crystal, system, theory, remark, diffusion barrier for 10 Å of travel starting at the global-minimum site [eV]
extra yttrium atom in H-free silicon oxycarbide glass containing 9% C, "+1 charge state, average over supercells", DD-PBE0 on r2SCAN geometries, not checked against measurements; the glass is a bond-switching model; charge or spin leaves the guest in some cells; an electronic state is unsure; a lower path may be missing, 3.76
"interstitial Y in organosilicate glass (SiCOH), CH3/Si = 1/3", "+1 charge state, average over supercells", PBEsol on r2SCAN geometries, not checked against measurements; the glass is a bond-switching model; a lower path may be missing; a saddle is unconfirmed, 3.27
an extra Zn atom in amorphous SiOCN with 11% H, "charge 0, mean over cells", PBEsol on r2SCAN geometries, not checked against measurements; the glass is a bond-switching model; a lower path may be missing, 2.56
interstitially incorporated Ir in amorphous ZnSnO3, "+3 charge state, average over supercells", PBEsol on r2SCAN geometries, not checked against measurements; a learned potential made the glass; an electronic state is unsure; a saddle is unconfirmed, 3.63
interstitially incorporated Rh in amorphous TiSi2O6, "0 charge state, average over supercells", r2SCAN meta-GGA, not checked against measurements; a learned potential made the glass, 1.06
interstitially incorporated Ru in amorphous La2Hf2O7, "+1 charge state, average over supercells", r2SCAN meta-GGA, not checked against measurements; a learned potential made the glass; a lower path may be missing, 2.23
single Mo impurity atom in glassy SiOₓ with x = 1.75, "0 charge state, average over supercells", PBEsol on r2SCAN geometries, not checked against measurements; the glass is a bond-switching model, 2.05
interstitially incorporated Ru in amorphous TiSi2O6, "+2 charge state, average over supercells", HSE06 on r2SCAN geometries, not checked against measurements; a learned potential made the glass; an electronic state is unsure, 2.08
"cobalt interstitial in hydrogenated SiCN glass, 21 at.% hydrogen", "+1 charge state, average over supercells", DD-PBE0 on r2SCAN geometries, "not checked against measurements; the glass is a bond-switching model; the guest binds to a flaw of the glass in some cells; the glass settles at the lowest site, which raises the barrier; an electronic state is unsure; a lower path may be missing", 2.63
interstitially incorporated Rh in amorphous GeO2, "0 charge state, average over supercells", r2SCAN+rVV10 on r2SCAN geometries, not checked against measurements; a learned potential made the glass, 1.65
interstitially incorporated Mo in amorphous Zr2Al2O7, "+3 charge state, average over supercells", DD-PBE0 on r2SCAN geometries, not checked against measurements; a learned potential made the glass; a lower path may be missing, 4.86
interstitially incorporated Rh in amorphous HfAl2O5, "+1 charge state, average over supercells", DD-PBE0 on r2SCAN geometries, "not checked against measurements; a learned potential made the glass; may be too low, as a lower state was found; a lower path may be missing", 2.70
interstitially incorporated Ge in amorphous InGaZnO4, "+4 charge state, average over supercells", r2SCAN+rVV10 on r2SCAN geometries, not checked against measurements; a learned potential made the glass; a lower path may be missing; charge or spin leaves the guest in some cells, 4.04
single Rh impurity atom in glassy SiOₓ with x = 1.75, "0 charge state, average over supercells", r2SCAN+rVV10 on r2SCAN geometries, not checked against measurements; the glass is a bond-switching model, 2.07
single interstitial Ge atom in a-SiBCN:H with 8% H, "0 charge state, average over supercells", r2SCAN+rVV10 on r2SCAN geometries, not checked against measurements; the glass is a bond-switching model; the guest binds to a flaw of the glass in some cells; a lower path may be missing, 2.74
interstitially incorporated Mo in amorphous Ge2As3Se5, "+1 charge state, average over supercells", r2SCAN+rVV10 on r2SCAN geometries, not checked against measurements; a learned potential made the glass; the guest binds to a flaw of the glass in some cells, 2.00
an extra Fe atom in organosilicate glass (SiCOH) with two methyl groups to three Si, "charge +1, mean over cells", r2SCAN meta-GGA, not checked against measurements; the glass is a bond-switching model, 0.80
extra gallium atom in a low-density model of amorphous SiO2, "+1 charge state, average over supercells", r2SCAN+rVV10 on r2SCAN geometries, not checked against measurements; the glass is a bond-switching model, 0.37
interstitially incorporated Ni in amorphous GeO2, "+2 charge state, average over supercells", PBEsol on r2SCAN geometries, not checked against measurements; a learned potential made the glass, 1.33
an extra Mg atom in amorphous WO3, "charge +2, mean over cells", PBEsol on r2SCAN geometries, not checked against measurements; a learned potential made the glass; a saddle is unconfirmed, 1.98
interstitially incorporated Mo in amorphous GeS2, "+1 charge state, average over supercells", r2SCAN+rVV10 on r2SCAN geometries, not checked against measurements; a learned potential made the glass; the guest binds to a flaw of the glass in some cells; a lower path may be missing, 2.60
an extra W atom in organosilicate glass (SiCOH) with one methyl group to each Si, "charge 0, mean over cells", r2SCAN+rVV10 on r2SCAN geometries, not checked against measurements; the glass is a bond-switching model; a saddle is unconfirmed; a lower path may be missing; an electronic state is unsure, 4.46
interstitially incorporated Mg in amorphous ZrSiO4, "+2 charge state, average over supercells", HSE06 on r2SCAN geometries, not checked against measurements; a learned potential made the glass, 1.91
excess Y atom dissolved in P-doped SiO2 glass with P:Si of 1:8, "+1 charge state, average over supercells", HSE06 on r2SCAN geometries, not checked against measurements; the glass is a bond-switching model; a lower path may be missing, 4.94